Relaxed structures from a DFT study of these cases:
- a 2-atom W cluster on bare monoclinic ZrO2(-111)
- a single W adatom on bare monoclinic ZrO2(-111)
- a 3-atom W cluster on bare monoclinic ZrO2(-111)
- a 4-atom W cluster on bare monoclinic ZrO2(-111)
- a 5-atom W cluster on bare monoclinic ZrO2(-111)
- a 6-atom W cluster on bare monoclinic ZrO2(-111)

They can include metastable forms and reference structures, such as a clean host or a free molecule. Learned potentials proposed many of the starting structures, and made any amorphous part.

A slab (O72W5Zr36), relaxed in PBEsol with the first 36 atoms held:
113
Lattice="11.9703 0 0 -4.9808 11.1149 0 0 0 27.3" pbc="T T F"
O 8.003 3.232 2
O 2.352 6.937 2
O -3.298 10.642 2
O 10.682 0.442 2.446
O 5.032 4.147 2.446
O -0.619 7.852 2.446
O 4.436 0.532 2.537
O -1.214 4.237 2.537
O 5.106 7.942 2.537
O 8.232 0.659 2.926
Zr 9.528 2.347 2.899
O 2.582 4.364 2.926
Zr 3.877 6.052 2.899
O -3.069 8.069 2.926
Zr -1.773 9.757 2.899
O 1.8 2.027 3.142
O 8.12 5.732 3.142
O 2.47 9.437 3.142
Zr 3.832 2.599 3.155
Zr -1.819 6.304 3.155
Zr 4.501 10.009 3.155
Zr 6.307 0.128 3.431
Zr 0.589 0.353 3.428
Zr 0.657 3.833 3.431
Zr 6.909 4.058 3.428
Zr 6.976 7.538 3.431
Zr 1.258 7.762 3.428
O 5.876 2.143 3.948
O 0.226 5.848 3.948
O 6.546 9.553 3.948
O -0.562 2.257 4.149
O 5.758 5.962 4.149
O 0.108 9.667 4.149
O 8.593 3.098 4.498
O 2.943 6.803 4.498
O -2.708 10.508 4.498
O 3.76 2.945 5.125
O -1.878 6.64 5.131
O 4.437 10.346 5.139
O 6.683 0.177 5.512
O 1.04 3.927 5.506
O 7.359 7.62 5.502
O 0.242 0.301 5.731
O 6.559 4.021 5.717
O 0.925 7.72 5.721
Zr -0.107 5.763 6.031
Zr 6.203 9.478 6.038
Zr 5.535 2.064 6.055
O -1.392 4.18 6.233
O 4.926 7.872 6.208
O 4.258 0.457 6.259
Zr -0.268 2.304 6.303
Zr 6.039 5.994 6.277
Zr 0.395 9.698 6.299
Zr 8.606 3.572 6.494
Zr 2.969 7.307 6.495
O -1.587 9.138 6.549
Zr -2.703 11.022 6.504
O 9.745 1.713 6.571
O 4.092 5.443 6.599
Zr -2.842 7.561 6.718
Zr 8.458 0.144 6.752
Zr 2.812 3.822 6.757
O 1.764 1.899 7.062
O 8.098 5.585 7.051
O 2.452 9.29 7.104
O 7.316 1.982 7.199
O 1.655 5.7 7.285
O -4.019 9.381 7.284
O 4.533 2.964 7.619
O -1.052 6.71 7.632
O 5.254 10.341 7.67
O -0.325 2.719 8.329
O 6.101 6.501 8.34
O 0.352 9.988 8.359
O -2.459 11.023 8.632
O 8.914 3.668 8.656
O 3.285 7.346 8.651
O 8.136 0.023 8.844
O -3.195 7.447 8.806
O 2.429 3.759 8.861
Zr 7.886 5.501 9.24
Zr 2.148 9.223 9.324
Zr 1.301 1.832 9.376
Zr 7.656 2.033 9.411
Zr 2.033 5.784 9.355
Zr -3.657 9.432 9.36
O 5.633 1.387 9.512
O 6.441 3.86 9.518
Zr -1.093 7.074 9.595
O 0.21 0.085 9.729
Zr 4.381 3.243 9.673
Zr 5.182 10.638 9.666
O 0.117 5.295 9.849
O 0.953 7.611 9.773
Zr -0.684 10.928 9.842
Zr 5.12 7.153 9.909
Zr -1.221 3.667 9.952
O 6.455 8.806 9.966
O 9.742 1.511 10.317
O 3.189 1.702 10.321
O 3.868 5.391 10.26
O -2.29 5.583 10.272
O -1.783 9.064 10.261
O 3.986 9.078 10.342
O 0.331 2.736 10.81
O 6.649 5.986 10.891
O 1.1 10.232 10.889
W 6.335 0.966 11.595
W 6.733 3.982 11.6
W 8.651 2.439 11.903
W 5.014 2.801 12.68
W 7.099 2.066 13.639

A slab (O72W5Zr36), relaxed in rev-vdW-DF2 with the first 36 atoms held:
113
Lattice="11.9703 0 0 -4.9808 11.1149 0 0 0 27.3" pbc="T T F"
O 8.003 3.232 2
O 2.352 6.937 2
O -3.298 10.642 2
O 10.682 0.442 2.446
O 5.032 4.147 2.446
O -0.619 7.852 2.446
O 4.436 0.532 2.537
O -1.214 4.237 2.537
O 5.106 7.942 2.537
O 8.232 0.659 2.926
Zr 9.528 2.347 2.899
O 2.582 4.364 2.926
Zr 3.877 6.052 2.899
O -3.069 8.069 2.926
Zr -1.773 9.757 2.899
O 1.8 2.027 3.142
O 8.12 5.732 3.142
O 2.47 9.437 3.142
Zr 3.832 2.599 3.155
Zr -1.819 6.304 3.155
Zr 4.501 10.009 3.155
Zr 6.307 0.128 3.431
Zr 0.589 0.353 3.428
Zr 0.657 3.833 3.431
Zr 6.909 4.058 3.428
Zr 6.976 7.538 3.431
Zr 1.258 7.762 3.428
O 5.876 2.143 3.948
O 0.226 5.848 3.948
O 6.546 9.553 3.948
O -0.562 2.257 4.149
O 5.758 5.962 4.149
O 0.108 9.667 4.149
O 8.593 3.098 4.498
O 2.943 6.803 4.498
O -2.708 10.508 4.498
O 3.758 2.948 5.141
O -1.88 6.642 5.146
O 4.433 10.352 5.155
O 6.69 0.179 5.528
O 1.045 3.929 5.522
O 7.364 7.622 5.517
O 6.556 4.018 5.74
O 0.921 7.717 5.743
O 0.237 0.3 5.753
Zr 5.538 2.068 6.078
Zr -0.105 5.766 6.054
Zr 6.203 9.483 6.06
O 4.924 7.872 6.225
O 4.258 0.457 6.281
Zr -0.268 2.304 6.332
O -1.396 4.179 6.259
Zr 6.039 5.995 6.301
Zr 0.395 9.698 6.323
Zr 8.604 3.564 6.518
Zr 2.968 7.301 6.518
Zr -2.704 11.017 6.525
O 9.743 1.707 6.593
O 4.091 5.438 6.623
O -1.588 9.133 6.566
Zr -2.844 7.551 6.747
Zr 8.453 0.134 6.788
Zr 2.811 3.813 6.786
O 1.77 1.895 7.09
O 8.1 5.582 7.081
O 2.453 9.288 7.134
O 7.309 1.976 7.251
O 1.648 5.694 7.327
O -4.026 9.377 7.323
O 4.539 2.956 7.662
O -1.048 6.701 7.678
O 5.255 10.33 7.717
O -0.325 2.707 8.374
O 6.088 6.493 8.382
O 0.345 9.975 8.4
O 8.916 3.665 8.701
O 3.286 7.343 8.689
O -2.446 11.016 8.666
O 8.13 0.016 8.9
O 2.433 3.75 8.91
O -3.194 7.444 8.851
Zr 7.876 5.5 9.286
Zr 1.306 1.831 9.434
Zr 2.029 5.776 9.411
Zr 2.146 9.217 9.382
Zr -3.657 9.427 9.414
Zr 7.66 2.027 9.484
O 5.629 1.383 9.581
O 6.444 3.863 9.582
Zr 4.39 3.237 9.731
Zr -1.1 7.064 9.658
Zr 5.182 10.633 9.725
O 0.215 0.083 9.786
O 0.95 7.603 9.845
O 0.11 5.278 9.897
Zr -0.685 10.918 9.901
Zr -1.232 3.651 10.018
Zr 5.116 7.148 9.976
O 6.455 8.8 10.025
O 3.861 5.385 10.338
O -1.788 9.06 10.342
O 9.747 1.511 10.364
O 3.191 1.691 10.401
O -2.307 5.576 10.352
O 3.978 9.07 10.425
O 0.337 2.728 10.884
O 6.654 5.992 10.956
O 1.1 10.223 10.955
W 6.348 0.956 11.705
W 6.751 3.971 11.7
W 8.673 2.426 12.012
W 5.013 2.801 12.787
W 7.109 2.042 13.762

A slab (O72W6Zr36, net moment 2 μB), relaxed in r2SCAN+rVV10 with the first 36 atoms held:
114
Lattice="11.9703 0 0 -4.9808 11.1149 0 0 0 27.3" pbc="T T F"
O 8.003 3.232 2
O 2.352 6.937 2
O -3.298 10.642 2
O 10.682 0.442 2.446
O 5.032 4.147 2.446
O -0.619 7.852 2.446
O 4.436 0.532 2.537
O -1.214 4.237 2.537
O 5.106 7.942 2.537
O 8.232 0.659 2.926
Zr 9.528 2.347 2.899
O 2.582 4.364 2.926
Zr 3.877 6.052 2.899
O -3.069 8.069 2.926
Zr -1.773 9.757 2.899
O 1.8 2.027 3.142
O 8.12 5.732 3.142
O 2.47 9.437 3.142
Zr 3.832 2.599 3.155
Zr -1.819 6.304 3.155
Zr 4.501 10.009 3.155
Zr 6.307 0.128 3.431
Zr 0.589 0.353 3.428
Zr 0.657 3.833 3.431
Zr 6.909 4.058 3.428
Zr 6.976 7.538 3.431
Zr 1.258 7.762 3.428
O 5.876 2.143 3.948
O 0.226 5.848 3.948
O 6.546 9.553 3.948
O -0.562 2.257 4.149
O 5.758 5.962 4.149
O 0.108 9.667 4.149
O 8.593 3.098 4.498
O 2.943 6.803 4.498
O -2.708 10.508 4.498
O 3.743 2.933 5.109
O -1.884 6.635 5.146
O 4.45 10.358 5.148
O 6.689 0.172 5.521
O 1.021 3.927 5.5
O 7.373 7.616 5.522
O 0.246 0.297 5.741
O 6.57 4.026 5.724
O 0.924 7.726 5.736
Zr -0.117 5.774 6.044
Zr 5.544 2.064 6.064
Zr 6.217 9.485 6.053
O 4.936 7.883 6.203
O 4.264 0.458 6.279
Zr -0.267 2.29 6.314
O -1.38 4.174 6.298
Zr 6.041 5.988 6.288
Zr 0.396 9.699 6.326
Zr 8.617 3.559 6.524
Zr 2.982 7.319 6.484
Zr -2.686 11.023 6.521
O 9.764 1.707 6.573
O 4.079 5.471 6.582
O -1.587 9.137 6.565
Zr 2.79 3.842 6.708
Zr 8.466 0.146 6.779
Zr -2.842 7.551 6.752
O 1.764 1.898 7.061
O 8.119 5.563 7.099
O 2.484 9.305 7.096
O 7.332 1.977 7.196
O 1.643 5.699 7.284
O -3.993 9.398 7.325
O 4.527 3.085 7.517
O -1.048 6.714 7.664
O 5.273 10.335 7.692
O 6.107 6.513 8.34
O -0.324 2.652 8.391
O 0.367 9.892 8.397
O 3.256 7.345 8.64
O 8.881 3.572 8.727
O -2.392 11.089 8.706
O 2.392 3.719 8.837
O 8.159 0.04 8.888
O -3.186 7.431 8.857
O 5.465 1.408 9.117
Zr 7.861 5.473 9.285
Zr 2.171 9.175 9.293
Zr 1.347 1.829 9.423
Zr 1.99 5.767 9.351
Zr -3.598 9.443 9.405
Zr 7.426 2.011 9.455
Zr 4.375 3.328 9.549
O 6.416 3.9 9.472
Zr -1.111 7.035 9.643
Zr 5.231 10.59 9.694
O 0.258 0.078 9.763
O 0.072 5.22 9.806
O 0.954 7.557 9.837
Zr 5.116 7.15 9.919
Zr -0.579 10.991 9.916
Zr -1.23 3.562 10.001
O 6.495 8.797 9.981
O 3.847 5.384 10.201
O -2.321 5.52 10.345
O -1.744 9.049 10.296
O 4.016 9.044 10.359
O 9.903 1.438 10.485
O 3.271 1.784 10.58
O 0.384 2.733 10.858
O 6.529 5.945 10.907
O 1.211 10.171 10.884
W 6.555 3.894 11.651
W 8.647 1.969 11.921
W 6.575 0.637 12.022
W 4.763 2.255 12.146
W 8.251 3.84 13.413
W 6.626 2.305 13.951

A slab (O72W6Zr36), relaxed in r2SCAN+rVV10 with the first 36 atoms held:
114
Lattice="11.9703 0 0 -4.9808 11.1149 0 0 0 27.3" pbc="T T F"
O 8.003 3.232 2
O 2.352 6.937 2
O -3.298 10.642 2
O 10.682 0.442 2.446
O 5.032 4.147 2.446
O -0.619 7.852 2.446
O 4.436 0.532 2.537
O -1.214 4.237 2.537
O 5.106 7.942 2.537
O 8.232 0.659 2.926
Zr 9.528 2.347 2.899
O 2.582 4.364 2.926
Zr 3.877 6.052 2.899
O -3.069 8.069 2.926
Zr -1.773 9.757 2.899
O 1.8 2.027 3.142
O 8.12 5.732 3.142
O 2.47 9.437 3.142
Zr 3.832 2.599 3.155
Zr -1.819 6.304 3.155
Zr 4.501 10.009 3.155
Zr 6.307 0.128 3.431
Zr 0.589 0.353 3.428
Zr 0.657 3.833 3.431
Zr 6.909 4.058 3.428
Zr 6.976 7.538 3.431
Zr 1.258 7.762 3.428
O 5.876 2.143 3.948
O 0.226 5.848 3.948
O 6.546 9.553 3.948
O -0.562 2.257 4.149
O 5.758 5.962 4.149
O 0.108 9.667 4.149
O 8.593 3.098 4.498
O 2.943 6.803 4.498
O -2.708 10.508 4.498
O 3.763 2.931 5.136
O -1.882 6.632 5.144
O 4.418 10.31 5.135
O 6.681 0.181 5.511
O 1.031 3.928 5.517
O 7.347 7.613 5.51
O 0.248 0.294 5.733
O 6.545 4.008 5.721
O 0.91 7.707 5.72
Zr 6.201 9.474 6.048
Zr 5.559 2.062 6.058
Zr -0.121 5.774 6.055
O 4.277 0.459 6.322
Zr -0.271 2.28 6.298
O -1.387 4.18 6.317
Zr 6.049 5.974 6.314
O 4.948 7.855 6.33
Zr 0.391 9.678 6.299
Zr 8.589 3.594 6.528
Zr 2.965 7.31 6.51
Zr -2.683 10.997 6.489
O 9.741 1.73 6.574
O 4.061 5.447 6.579
O -1.585 9.124 6.567
Zr 2.795 3.836 6.748
Zr 8.467 0.134 6.763
Zr -2.869 7.501 6.763
O 1.831 1.874 7.046
O 8.087 5.595 7.035
O 2.414 9.277 7.101
O 7.312 1.984 7.231
O 1.647 5.716 7.309
O -4.001 9.361 7.294
O 4.585 3.065 7.632
O 5.26 10.385 7.612
O -1.068 6.72 7.673
O -0.205 2.619 8.318
O 6.01 6.168 8.447
O 0.342 9.937 8.399
O -2.48 11.039 8.65
O 8.819 3.721 8.721
O 3.199 7.407 8.723
O 3.152 11.009 8.832
O 2.426 3.738 8.858
O -3.234 7.367 8.877
O 5.572 1.412 9.431
Zr 1.37 1.773 9.352
Zr 1.989 5.776 9.385
Zr 2.075 9.235 9.4
Zr -3.672 9.401 9.36
Zr 7.646 1.912 9.492
Zr 4.435 3.234 9.617
Zr 7.728 5.455 9.557
O 0.029 5.242 9.7
Zr -1.131 7.083 9.659
O 6.362 8.785 9.692
Zr 5.225 10.572 9.671
O 0.26 0.054 9.836
Zr -1.283 3.631 9.825
Zr -0.687 10.985 9.815
O 9.851 1.542 9.914
O 0.904 7.575 9.91
Zr 5.094 7.099 9.982
O 6.416 3.76 10.13
O -1.808 9.063 10.248
O 3.822 5.359 10.309
O 3.248 1.725 10.382
O 3.958 9.037 10.629
O -2.331 5.714 10.677
O 0.389 2.717 10.9
O 6.627 6.349 10.96
O 0.794 10.195 10.98
W 6.95 0.383 11.949
W 9.481 1.494 11.903
W 7.402 2.975 11.883
W 9.502 4.273 12.192
W 3.81 10.271 12.356
W -0.635 2.864 12.607

A slab (O72W6Zr36, net moment 2 μB), relaxed in r2SCAN+rVV10 with the first 36 atoms held:
114
Lattice="11.9703 0 0 -4.9808 11.1149 0 0 0 27.3" pbc="T T F"
O 8.003 3.232 2
O 2.352 6.937 2
O -3.298 10.642 2
O 10.682 0.442 2.446
O 5.032 4.147 2.446
O -0.619 7.852 2.446
O 4.436 0.532 2.537
O -1.214 4.237 2.537
O 5.106 7.942 2.537
O 8.232 0.659 2.926
Zr 9.528 2.347 2.899
O 2.582 4.364 2.926
Zr 3.877 6.052 2.899
O -3.069 8.069 2.926
Zr -1.773 9.757 2.899
O 1.8 2.027 3.142
O 8.12 5.732 3.142
O 2.47 9.437 3.142
Zr 3.832 2.599 3.155
Zr -1.819 6.304 3.155
Zr 4.501 10.009 3.155
Zr 6.307 0.128 3.431
Zr 0.589 0.353 3.428
Zr 0.657 3.833 3.431
Zr 6.909 4.058 3.428
Zr 6.976 7.538 3.431
Zr 1.258 7.762 3.428
O 5.876 2.143 3.948
O 0.226 5.848 3.948
O 6.546 9.553 3.948
O -0.562 2.257 4.149
O 5.758 5.962 4.149
O 0.108 9.667 4.149
O 8.593 3.098 4.498
O 2.943 6.803 4.498
O -2.708 10.508 4.498
O 3.775 2.946 5.146
O -1.881 6.65 5.144
O 4.437 10.377 5.122
O 6.691 0.22 5.514
O 1.048 3.916 5.508
O 7.36 7.595 5.519
O 0.237 0.322 5.726
O 6.577 4.024 5.732
O 0.911 7.7 5.745
Zr -0.106 5.767 6.045
Zr 5.544 2.069 6.054
Zr 6.204 9.49 6.061
O 4.27 0.476 6.241
O -1.401 4.175 6.197
O 4.928 7.864 6.233
Zr -0.279 2.291 6.295
Zr 6.043 5.997 6.3
Zr 0.401 9.701 6.311
Zr 8.62 3.619 6.506
Zr 2.964 7.302 6.503
Zr -2.682 11.012 6.505
O 9.741 1.746 6.637
O 4.077 5.42 6.574
O -1.561 9.133 6.586
Zr 8.458 0.123 6.756
Zr 2.809 3.825 6.758
Zr -2.844 7.559 6.765
O 1.783 1.889 7.065
O 8.09 5.607 7.139
O 2.455 9.295 7.058
O -3.99 9.416 7.214
O 7.298 2.005 7.295
O 1.64 5.647 7.318
O 5.159 10.326 7.62
O 4.598 2.99 7.688
O -1.064 6.621 7.672
O -0.203 2.867 8.328
O 0.365 10.043 8.343
O 6.016 6.363 8.378
O 3.232 7.302 8.625
O 2.68 0.031 8.691
O 8.881 3.67 8.661
O 8.067 0.055 8.868
O 2.5 3.714 8.898
O -3.147 7.492 8.865
O 0.06 0.231 9.312
Zr 1.476 1.82 9.326
Zr 2.053 9.208 9.349
Zr 7.665 2.092 9.371
Zr 7.784 5.601 9.384
Zr 2.024 5.727 9.392
Zr -3.634 9.565 9.372
O 6.335 8.896 9.607
Zr 4.559 3.376 9.682
Zr -1.089 6.906 9.66
O 0.935 7.486 9.738
Zr 5.07 10.673 9.677
O 5.719 1.589 9.814
O 6.58 3.961 9.843
Zr -1.252 3.492 9.896
Zr 5.016 7.269 9.868
O 0.139 5.122 9.967
Zr -0.461 10.995 10.006
O 9.47 1.706 10.269
O 3.914 5.396 10.306
O -1.418 8.864 10.34
O -2.354 5.408 10.371
O 3.926 9.066 10.352
O 3.356 1.971 10.691
O 1.122 10.133 10.809
O 0.116 2.354 10.891
O 6.74 6.755 10.944
W 0.371 0.298 11.526
W 7.188 8.723 11.705
W -2.439 9.476 11.968
W 2.628 0.786 12.254
W -4.406 10.316 13.745
W -2.127 10.457 14.235

A slab (O72W6Zr36), relaxed in r2SCAN+rVV10 with the first 36 atoms held:
114
Lattice="11.9703 0 0 -4.9808 11.1149 0 0 0 27.3" pbc="T T F"
O 8.003 3.232 2
O 2.352 6.937 2
O -3.298 10.642 2
O 10.682 0.442 2.446
O 5.032 4.147 2.446
O -0.619 7.852 2.446
O 4.436 0.532 2.537
O -1.214 4.237 2.537
O 5.106 7.942 2.537
O 8.232 0.659 2.926
Zr 9.528 2.347 2.899
O 2.582 4.364 2.926
Zr 3.877 6.052 2.899
O -3.069 8.069 2.926
Zr -1.773 9.757 2.899
O 1.8 2.027 3.142
O 8.12 5.732 3.142
O 2.47 9.437 3.142
Zr 3.832 2.599 3.155
Zr -1.819 6.304 3.155
Zr 4.501 10.009 3.155
Zr 6.307 0.128 3.431
Zr 0.589 0.353 3.428
Zr 0.657 3.833 3.431
Zr 6.909 4.058 3.428
Zr 6.976 7.538 3.431
Zr 1.258 7.762 3.428
O 5.876 2.143 3.948
O 0.226 5.848 3.948
O 6.546 9.553 3.948
O -0.562 2.257 4.149
O 5.758 5.962 4.149
O 0.108 9.667 4.149
O 8.593 3.098 4.498
O 2.943 6.803 4.498
O -2.708 10.508 4.498
O 3.774 2.934 5.143
O -1.884 6.653 5.149
O 4.434 10.366 5.125
O 6.689 0.216 5.514
O 1.047 3.912 5.506
O 7.36 7.593 5.525
O 0.236 0.319 5.728
O 6.582 4.026 5.735
O 0.912 7.7 5.743
Zr -0.116 5.773 6.047
Zr 5.545 2.064 6.053
Zr 6.208 9.484 6.065
O -1.402 4.173 6.195
O 4.272 0.474 6.265
Zr -0.28 2.288 6.287
Zr 6.046 5.998 6.306
O 4.931 7.864 6.253
Zr 0.399 9.698 6.311
Zr 8.622 3.619 6.501
O 4.072 5.417 6.547
Zr 2.962 7.298 6.501
Zr -2.685 10.992 6.513
O 9.739 1.745 6.623
O -1.563 9.132 6.566
Zr 2.812 3.829 6.739
Zr 8.461 0.121 6.75
Zr -2.841 7.567 6.798
O 1.784 1.881 7.066
O 8.102 5.613 7.144
O 2.448 9.292 7.067
O -3.993 9.411 7.216
O 7.299 1.998 7.291
O 1.641 5.643 7.312
O 5.165 10.347 7.631
O 4.604 3.001 7.677
O -1.058 6.629 7.679
O -0.196 2.864 8.316
O 5.994 6.291 8.384
O 0.323 9.997 8.352
O 8.89 3.652 8.649
O 3.252 7.274 8.617
O 2.647 0.03 8.712
O 8.058 0.044 8.861
O 2.503 3.697 8.877
O -3.123 7.504 8.912
Zr 1.511 1.834 9.29
Zr 2.024 9.188 9.345
O 0.011 0.267 9.376
Zr 7.66 2.085 9.363
Zr 7.795 5.58 9.37
Zr 2.029 5.705 9.386
Zr -3.748 9.6 9.433
O 6.259 8.835 9.551
Zr 4.572 3.368 9.67
Zr -1.077 6.88 9.688
O 0.962 7.451 9.73
Zr 5.005 10.648 9.688
O 5.709 1.571 9.786
Zr -1.252 3.474 9.885
O 6.595 3.925 9.85
Zr 4.993 7.244 9.867
O 0.149 5.094 9.968
Zr -0.466 10.982 10.012
O 9.47 1.69 10.255
O 3.903 5.36 10.314
O 3.87 9.057 10.347
O -2.342 5.363 10.371
O -1.228 8.758 10.515
O 3.347 1.968 10.679
O 1.156 10.172 10.801
O 0.164 2.355 10.866
O 6.764 6.656 10.91
W 0.328 0.326 11.492
W 7.178 8.537 11.693
W -2.45 9.428 11.913
W 2.602 0.752 12.203
W 5.968 10.129 13.055
W -3.797 10.236 13.821

A slab (O72W6Zr36, net moment 2 μB), relaxed in r2SCAN+rVV10 with the first 36 atoms held:
114
Lattice="11.9703 0 0 -4.9808 11.1149 0 0 0 27.3" pbc="T T F"
O 8.003 3.232 2
O 2.352 6.937 2
O -3.298 10.642 2
O 10.682 0.442 2.446
O 5.032 4.147 2.446
O -0.619 7.852 2.446
O 4.436 0.532 2.537
O -1.214 4.237 2.537
O 5.106 7.942 2.537
O 8.232 0.659 2.926
Zr 9.528 2.347 2.899
O 2.582 4.364 2.926
Zr 3.877 6.052 2.899
O -3.069 8.069 2.926
Zr -1.773 9.757 2.899
O 1.8 2.027 3.142
O 8.12 5.732 3.142
O 2.47 9.437 3.142
Zr 3.832 2.599 3.155
Zr -1.819 6.304 3.155
Zr 4.501 10.009 3.155
Zr 6.307 0.128 3.431
Zr 0.589 0.353 3.428
Zr 0.657 3.833 3.431
Zr 6.909 4.058 3.428
Zr 6.976 7.538 3.431
Zr 1.258 7.762 3.428
O 5.876 2.143 3.948
O 0.226 5.848 3.948
O 6.546 9.553 3.948
O -0.562 2.257 4.149
O 5.758 5.962 4.149
O 0.108 9.667 4.149
O 8.593 3.098 4.498
O 2.943 6.803 4.498
O -2.708 10.508 4.498
O 3.789 2.951 5.133
O -1.879 6.677 5.141
O 4.416 10.364 5.128
O 6.707 0.22 5.521
O 1.036 3.923 5.502
O 7.365 7.586 5.526
O 0.241 0.318 5.731
O 6.58 4.008 5.747
O 0.919 7.73 5.74
Zr -0.127 5.78 6.039
Zr 5.569 2.052 6.059
Zr 6.208 9.484 6.064
O 4.248 0.482 6.187
O -1.41 4.181 6.188
Zr -0.291 2.303 6.293
Zr 6.049 5.985 6.314
O 4.94 7.848 6.251
Zr 0.395 9.726 6.285
Zr 8.613 3.591 6.528
O 4.067 5.425 6.53
Zr 2.968 7.321 6.504
Zr -2.697 10.99 6.496
O 9.745 1.736 6.606
O -1.543 9.135 6.612
Zr 2.815 3.857 6.698
Zr 8.484 0.128 6.815
Zr -2.858 7.559 6.771
O 1.784 1.901 7.03
O 8.117 5.589 7.145
O 2.425 9.321 7.129
O 1.619 5.677 7.28
O -3.981 9.399 7.264
O 7.3 1.986 7.355
O 5.173 10.3 7.582
O 4.588 2.97 7.662
O -1.092 6.629 7.677
O -0.246 2.884 8.335
O 0.41 10.311 8.309
O 5.972 6.192 8.39
O 3.254 7.249 8.593
O -2.351 11.107 8.65
O 8.975 3.587 8.691
O 2.479 3.77 8.812
O -3.186 7.477 8.881
O 8.244 0.124 9.018
Zr 1.55 1.846 9.188
O 0.163 0.24 9.315
Zr 1.987 5.743 9.343
Zr 1.984 9.277 9.346
Zr 7.777 5.563 9.398
Zr 7.673 2.107 9.524
O 6.358 8.7 9.524
Zr -3.543 9.505 9.476
Zr 4.545 3.325 9.631
Zr -1.152 7.036 9.642
O 0.879 7.564 9.578
Zr 5.251 10.439 9.716
O 6.582 3.923 9.834
O 5.758 1.576 9.889
Zr -1.214 3.614 9.95
Zr 4.956 7.061 9.927
Zr -0.557 11.015 9.933
O 0.133 5.203 10.014
O -1.56 9.041 10.11
O 3.339 1.828 10.322
O 3.84 5.324 10.338
O -2.327 5.464 10.356
O 3.7 8.81 10.462
O 0.378 2.434 10.808
O 0.982 10.103 10.816
O 6.818 6.627 10.909
O 9.207 2.317 10.972
W 0.088 0.499 11.477
W 6.706 8.639 11.633
W 9.825 0.761 12.19
W 4.477 9.398 12.252
W -3.661 10.012 12.884
W 6.214 10.374 13.814

A slab (O72W6Zr36), relaxed in PBEsol with the first 36 atoms held:
114
Lattice="11.9703 0 0 -4.9808 11.1149 0 0 0 27.3" pbc="T T F"
O 8.003 3.232 2
O 2.352 6.937 2
O -3.298 10.642 2
O 10.682 0.442 2.446
O 5.032 4.147 2.446
O -0.619 7.852 2.446
O 4.436 0.532 2.537
O -1.214 4.237 2.537
O 5.106 7.942 2.537
O 8.232 0.659 2.926
Zr 9.528 2.347 2.899
O 2.582 4.364 2.926
Zr 3.877 6.052 2.899
O -3.069 8.069 2.926
Zr -1.773 9.757 2.899
O 1.8 2.027 3.142
O 8.12 5.732 3.142
O 2.47 9.437 3.142
Zr 3.832 2.599 3.155
Zr -1.819 6.304 3.155
Zr 4.501 10.009 3.155
Zr 6.307 0.128 3.431
Zr 0.589 0.353 3.428
Zr 0.657 3.833 3.431
Zr 6.909 4.058 3.428
Zr 6.976 7.538 3.431
Zr 1.258 7.762 3.428
O 5.876 2.143 3.948
O 0.226 5.848 3.948
O 6.546 9.553 3.948
O -0.562 2.257 4.149
O 5.758 5.962 4.149
O 0.108 9.667 4.149
O 8.593 3.098 4.498
O 2.943 6.803 4.498
O -2.708 10.508 4.498
O 3.762 2.933 5.13
O -1.881 6.633 5.138
O 4.418 10.307 5.128
O 6.678 0.181 5.503
O 1.028 3.929 5.51
O 7.344 7.613 5.504
O 0.249 0.293 5.724
O 6.545 4.009 5.71
O 0.912 7.708 5.71
Zr 5.553 2.057 6.041
Zr -0.125 5.769 6.04
Zr 6.197 9.468 6.033
O 4.27 0.458 6.301
Zr -0.268 2.283 6.285
O -1.391 4.178 6.296
Zr 6.052 5.976 6.301
O 4.944 7.854 6.317
Zr 0.393 9.682 6.289
Zr 8.584 3.595 6.516
Zr 2.959 7.312 6.504
Zr -2.689 10.996 6.481
O 9.743 1.733 6.568
O 4.062 5.451 6.577
O -1.582 9.124 6.568
Zr 8.469 0.14 6.749
Zr 2.795 3.843 6.742
Zr -2.868 7.502 6.758
O 1.825 1.874 7.036
O 8.085 5.595 7.019
O 2.408 9.28 7.095
O 7.311 1.985 7.208
O 1.648 5.719 7.292
O -3.999 9.358 7.276
O 4.576 3.058 7.613
O 5.254 10.381 7.591
O -1.076 6.709 7.655
O -0.198 2.646 8.298
O 6.021 6.181 8.427
O 0.349 9.972 8.379
O -2.489 11.044 8.636
O 8.816 3.719 8.704
O 3.193 7.42 8.713
O 2.423 3.746 8.84
O 3.156 11.015 8.807
O -3.235 7.361 8.864
Zr 1.363 1.774 9.326
Zr -3.669 9.403 9.334
O 5.569 1.42 9.418
Zr 7.643 1.915 9.442
Zr 1.991 5.79 9.358
Zr 2.069 9.248 9.384
Zr 7.729 5.449 9.549
Zr 4.426 3.235 9.591
Zr -1.136 7.08 9.634
Zr 5.229 10.567 9.639
O 0.032 5.249 9.701
O 6.37 8.785 9.68
O 0.256 0.055 9.807
Zr -1.279 3.636 9.801
Zr -0.694 10.996 9.79
O 9.855 1.548 9.862
O 0.894 7.585 9.867
Zr 5.1 7.097 9.953
O 6.413 3.759 10.107
O -1.807 9.062 10.209
O 3.241 1.733 10.345
O 3.821 5.365 10.274
O 3.969 9.046 10.602
O -2.33 5.712 10.668
O 0.369 2.706 10.882
O 6.621 6.348 10.938
O 0.765 10.186 10.962
W 9.454 1.501 11.831
W 7.393 2.985 11.832
W 6.928 0.389 11.881
W 9.485 4.28 12.157
W 3.793 10.278 12.295
W -0.661 2.858 12.569
